Computed values

compound	space group	system	method	average volume per atom [A^3/atom]
hexagonal Sc₂Pb	P6₃/mmc	-	GGA-PBE	23.7
orthorhombic GaBAsSb	Pmm2	uniaxial [100] strain of -1.5%	GGA-PBE	20.9